We ran r2SCAN on Ti₆NbWFe₄ in I4/mmm, No. 139 and found that its density is 7.745 g/cm³, its average nearest-neighbor distance is 2.595 angstrom, its a is 4.191 angstrom, its lattice parameter c is 19.22 angstrom and its average distance from the Nb site to its 14 nearest neighbors is 2.931 angstrom.
We ran PBEsol on AgF2H in R-3m and found that its density is 4.413 g/cm³, its average nearest-neighbor distance is 1.470 angstrom, its a is 3.691 angstrom, its lattice parameter c is 14.05 angstrom and its average distance from the Ag site to its 6 nearest neighbors is 2.444 angstrom.
When CrPtF₆ in P1̄, No. 2 is calculated with PBEsol, the density is 6.092 g/cm³, the average nearest-neighbor distance is 1.892 angstrom, the a is 4.884 angstrom, the unit cell dimension b is 5.014 angstrom, the lattice parameter c is 5.292 angstrom and the average distance from the Cr site to its 6 nearest neighbors is 1.887 angstrom.
When krypton (Kr) in Fm3̄m, No. 225 is calculated with HSE06+D3, the density is 2.551 g/cm³, the average nearest-neighbor distance is 4.257 angstrom, the a is 6.020 angstrom and the minimum Kr–neighbor distance d_min is 4.257 angstrom. When it is measured, a = 5.721 Å (fcc). When Kr (solid, Fm-3m) is measured, the density is 3.07 g/cm³ (solidified gas).
When AuSbO₂ in R3̄m, No. 166 is calculated with r2SCAN, the density is 8.956 g/cm³, the average nearest-neighbor distance is 2.210 angstrom, the a is 3.426 angstrom, the lattice parameter c is 19.19 angstrom and the average distance from the Au site to its 6 nearest neighbors is 2.212 angstrom.
When In2Al4As3Bi3 in P3m1 is calculated with r2SCAN, the density is 5.633 g/cm³, the average nearest-neighbor distance is 2.624 angstrom, the a is 4.343 angstrom, the lattice parameter c is 21.46 angstrom and the average distance from the Bi site to its 4 nearest neighbors is 2.739 angstrom.
We ran rev-vdW-DF2 on W₃VTe₈ in P6̄m2, No. 187 and found that its density is 8.715 g/cm³, its average nearest-neighbor distance is 2.728 angstrom, its a is 3.553 angstrom, its lattice parameter c is 28.29 angstrom and its average distance from the Te site to its 3 nearest neighbors is 2.728 angstrom.
When W₂Sn₃S₂Se₈ in P3m1, No. 156 is calculated with r2SCAN+rVV10, the density is 6.693 g/cm³, the average nearest-neighbor distance is 2.606 angstrom, the a is 3.635 angstrom, the lattice parameter c is 30.77 angstrom and the average distance from the W site to its 6 nearest neighbors is 2.563 angstrom.
When Cd2SSe in Pmmn is calculated with HSE06, the density is 6.439 g/cm³ and the average nearest-neighbor distance is 2.744 angstrom.
We ran r2SCAN on NbWPtCu in Pmm2, No. 25 and found that its density is 14.77 g/cm³, its average nearest-neighbor distance is 2.727 angstrom, its a is 2.731 angstrom, its unit cell dimension b is 4.478 angstrom, its lattice parameter c is 4.920 angstrom and its average distance from the Pt site to its 12 nearest neighbors is 2.770 angstrom.
We ran PBEsol on Mn₅In in Cmmm, No. 65 and found that its density is 8.761 g/cm³, its average nearest-neighbor distance is 2.417 angstrom, its a is 3.833 angstrom, its unit cell dimension b is 10.08 angstrom, its lattice parameter c is 3.822 angstrom and its average distance from the In site to its 14 nearest neighbors is 2.762 angstrom.
We ran PBEsol on GaVSe4 in P-1 and found that its density is 6.024 g/cm³, its average nearest-neighbor distance is 2.428 angstrom, its a is 8.239 angstrom, its unit cell dimension b is 8.298 angstrom and its lattice parameter c is 8.923 angstrom.